We ran HSE on a Gd atom occupying an Al lattice site in Al3InP4 [P-43m] (ordered phase of the alloy) and found that its nearest-neighbor Gd-P distance (charge state 0) is 2.69 angstrom and its off-centre displacement of the Gd atom at charge 0 is 0.03 angstrom.
We ran r²SCAN on Be on Ga's site next to Si on In's site in CuAu-I ordered InGaAs2 [P-4m2] (In and Ga in alternate (001) planes (the real alloy is mostly random), charge 0, C1 symmetry, local vibrational mode: the 6th highest of 6) and found that its harmonic wavenumber ν̃ is 340 cm^-1 and its harmonic frequency with the defect's ²⁸Si replaced by ³⁰Si is 332 cm^-1.
When a Ge dangling bond (backed by two Si and one Ge) with Sb in place of the Ge near the interface of SiO2 on relaxed Si0.5Ge0.5(001) (Si0.5Ge0.5 side of interface 1, d = 0.9 Å) is calculated with TASK (remark: one site in one model; shallow levels aren't counted), the q (E_VBM ≤ EF ≤ E_CBM, Si0.5Ge0.5) is 0.00 e.
When the etch step (*Si)3CH + I(g) → (*Si)3C• + HI(g) (I• taking H) on (000-1) face of 4H-SiC with a monolayer of H, one on each top C atom (0.98 nm² surface cell) is calculated with RPBE//r2SCAN+rVV10 (remark: r2SCAN+rVV10 missed its lab check on barriers; no saddle was found; on the hexagonally stacked one of this polytype's two terraces; semilocal DFT tends to lower or remove radicals' barriers; the gas has taken charge in one state, which semilocal DFT tends to put too low), the energy barrier from the adsorbed state is 1.43 eV.
When the reaction CoCp(CO)2(g) + Si2H6(g) → CoSi2(s) + CpH(g) + 2 CO(g) + 5/2 H2(g) is calculated with ωB97M(2) with measured sublimation enthalpies and rev-vdW-DF2's formation energy of the solid (remark: the same calculation in ωB97M-V missed its lab check), the change in enthalpy on reaction, ΔH, at 298 K is 0.99 eV.
When the reaction 1/2 H2(g) → H(surface) on clean GaAs(110) surface after uptake of 1.5 H atoms/nm² (1.35 nm² surface cell) is calculated with r2SCAN+rVV10 (remark: this method missed its lab check on metals), the avg. reaction energy, zero to current coverage is -0.09 eV.
When a single Bi adatom on Ta(110) is calculated with GGA-PBEsol (remark: the same calculation in r2SCAN+rVV10 missed its lab check on barriers), the minimum activation energy for surface diffusion by hopping is 0.376 eV.
When a parallel bilayer of MoSi2N4 in AbBcBbA AbBcBbA stacking (at +2% biaxial strain, sites lettered from the bottom, anions in capitals) is calculated with optB86b-vdW (remark: not checked against measurements), the total energy relative to AbBcBbA BcCaCcB stacking is 65.99 meV per unit cell and the interlayer gap Δz between the interfacial atomic planes is 3.498 angstrom.
When H transfer to the surface (SiH3Cl* → SiH2Cl* + H*) on the Si-terminated TaSi2(10-12) slab with a preadsorbed I layer of 6.5 atoms nm⁻² (surface cell area 1.53 nm²) is calculated with optB88-vdW//rev-vdW-DF2 (remark: the same calculation in rev-vdW-DF2 missed its lab check on clean surfaces' barriers; the barrier may be far too high, as the path may not begin at the reactant's lowest pose; the surface itself rearranges; the layer rearranges into a higher form than its reference, and a lower one may exist; the search may have missed a lower arrangement of the layer; getting through the layer probably has a higher barrier), the ETS − E(gas-phase reactant) is 0.92 eV.
When SiH2(NHtBu)2 adsorbed on chlorinated rutile TiO2(110), with 2.6 terminal Cl and 2.6 bridging Cl per nm² (coverage 0.44 per nm², intact) is calculated with r2SCAN+rVV10 (remark: not checked against measurements; depends on the slab's thickness; at best metastable, as a reacted form is lower in r2SCAN+rVV10; a bond of the surface opens), the ΔE_ads (negative means binding) is -1.36 eV.
When an O atom (bonded to 3 Ga; 3.56 Å from the defect) at interstitial H (charge +1; as a hydroxyl; nearest metals Ga at 2.5 Å, Ga at 2.5 Å, Ga at 2.7 Å, Ga at 2.9 Å and Ga at 3.1 Å) in amorphous Ga2O3 (a-Ga2O3) is calculated with HSE06 on r2SCAN geometries (remark: such values missed their lab check; a learned potential made the glass), the ¹⁷O quadrupole coupling constant (C_Q) is 4.19 MHz.
We ran r²SCAN on a free-standing 1.17 nm thick (001) film of tantalum arsenide [I41md] (thickness: 8 atomic layers, termination: asymmetric (Ta on top), top-side adsorbate: ordered O at 8.4 atoms/nm², temperature: 300 K, transport axis: in-plane <100> with the higher conductance) (remark: not checked against measurements) and found that its width-normalized ballistic conductance at ΔEF = -0.2 eV is 6.26 G₀/nm, its width-normalized ballistic conductance at ΔEF = -0.1 eV is 5.28 G₀/nm, its width-normalized ballistic conductance at ΔEF = +0.1 eV is 3.84 G₀/nm and its width-normalized ballistic conductance at ΔEF = +0.2 eV is 3.55 G₀/nm.
When Sr-doped polar orthorhombic Hf0.5Zr0.5O2 (Pca2₁) with Sr on 6.25% of cation sites and charge-compensating vacancies on 3.12% of O sites ((001) film, -2% biaxial strain, one Hf15Zr15Sr2O62 SQS, lowest-barrier unconstrained switching path found, 32 f.u.) is calculated with r²SCAN (remark: not checked against measurements; the path passes a structure below both polar states), the ΔEsw (switching barrier) is 12.7 meV per formula unit.
We ran ωB97M-V/SMD//B3LYP-D4 on the reaction in water in which H2O2, acting with the H3O⁺ cation, oxidizes the Ge–Si bond of GeH2(SiH3)-SiH3 (a molecular model of SiGe) (one-step oxidation mechanism, with 3 additional explicit waters, etchant as a preformed complex at 1 M) (remark: this method missed its lab check) and found that its electronic energy of the transition state relative to the separated reactants (Ge-O forms, Si-O forms, Ge-Si breaks, O-O breaks and 2 H transfers) is 77.9 kJ/mol.
We ran HSE on the vacancy-Sc pair (V_{O}–Sc_{Hf}) in hafnium dioxide [Pca21] (charge +2, spin 1/2, on the O site with 3 Hf at a mean 2.10 Å, about C1 symmetry, nucleus: Sc with 6 O at 2.05 to 2.26 Å, part of the defect, 2.26 Å from the atom with the most spin) (remark: not checked against measurements; the electron may be partly the host's own; the sign means little, as η is near 1) and found that its scandium-45 quadrupole coupling constant (QCC) is -32.6 MHz and its EFG asymmetry parameter η is 0.97.
When a C interstitial in zirconium disilicide [Cmcm] (most favorable position, C surrounded by 3 Si and 2 Zr atoms) is calculated with r²SCAN, the nearest C–Si separation is 1.85 angstrom, the nearest C–Zr separation is 2.17 angstrom and the distance from C to the nearest ideal Si lattice site is 1.82 angstrom.